Simulation summary

crystal  case  functional  remark  result
gas-phase dissociative electron attachment e⁻ + Hf(MeCp)Me(OMe) → HfMe(OMe) + MeCp⁻  -  r²SCAN-D4//ωB97X-D3(BJ)  not checked against measurements  thermochemical threshold energy at 0 K 3.14 eV
gaseous SiF(NH2)  name: amidofluorosilicon  r²SCAN-D4//ωB97X-D3(BJ)  not checked against measurements  vertical ionization energy 9.49 eV; adiabatic ionization energy 9.05 eV
short-circuited TiN(111)/Pca2_1-Hf0.5Zr0.5O2(001)/TiN(111) heterostructure with each electrode terminated by its Ti plane  10 cation planes thick, ordered alloy, rock-salt TiN strained to fit the film, abrupt single-domain model, polarization counted from cubic fluorite, at the interface that the polarization points away from  r²SCAN+rVV10  not checked against measurements; the film became distorted at an interface  distance from the film's outermost cations to the electrode's first plane 2.77 Å; buckling of the electrode's first plane 0.17 Å; Bader charge of the nearer half of the electrode 6.13 e/nm²; mean Bader charge of the film's outermost O -1.40 e; greatest height of the film's O beyond its outermost cations 1.67 Å
unsupported 8-cation-layer (101) slab cleaved from ferroelectric o-Hf0.5Zr0.5O2 (Pca21)  polar axis c, Hf and Zr in alternate planes, with 3 × (O replaced by 2 F) on each face per 37 Å² cell  PBEsol on r²SCAN+rVV10 geometries  not checked against measurements  energy of the crystal that it was cut from relative to the bulk monoclinic (P21/c) phase 55.2 meV per cation; vacuum level at the polarization's positive face minus that at its negative face -0.87 eV
Si(100)-(2×1), with one Cl on each dimer atom  etch step (*Si)2(*SiCl)SiCl + HCl(g) → (*Si)(*SiCl)SiCl2 + *SiH (HCl breaking the Si-Si back bond; biaxially strained by -2%), 1.14 nm² cell  r²SCAN+rVV10  -  Si-Cl distance at the transition state (a bond that the reaction forms) 2.88 Å; Si-H distance at the transition state (a bond that the reaction forms) 1.69 Å; Cl-H distance at the transition state (a bond that the reaction breaks) 1.80 Å; Si-Si distance at the transition state (a bond that the reaction breaks) 2.66 Å; lower bound on the transition state's imaginary frequency 443 cm-1
isolated neutral C–Co atom pair  lowest electronic state found, relative to the separate atoms  scalar-relativistic ωB97M-V  not checked against measurements  interaction energy (0.8 Å apart) 48.03 eV; interaction energy (0.9 Å apart) 24.92 eV; interaction energy (1 Å apart) 12.21 eV; interaction energy (1.1 Å apart) 4.973 eV; interaction energy (1.2 Å apart) 0.863 eV; interaction energy (1.3 Å apart) -1.317 eV
bare W(110)  reaction [C4H7O]* + Hf(NEtMe)4 → NEtMe* + [C4H7O]Hf(NEtMe)3* (Hf(NEtMe)4 = tetrakis(ethylmethylamido)hafnium) at a full inhibitor layer of butanal (bound by butanal → C4H7O* + ½ H2; 4.0 per nm²), less one molecule per cell,, 1.48 nm² cell, gas at 10 Pa  transition-state theory on rev-vdW-DF2//r²SCAN+rVV10  not checked against measurements; from a constrained structure, not a true saddle; with estimated vibrations  log10 of the rate constant of the reaction from the adsorbed state in s⁻¹ (250 °C) -13.0
gaseous InMe3(NMe3)⁻  doublet, in loosely held pieces, anion of: trimethyl(trimethylamine)indium  ωB97X-D3(BJ)  the ion is at best metastable  zero-point energy 6.133 eV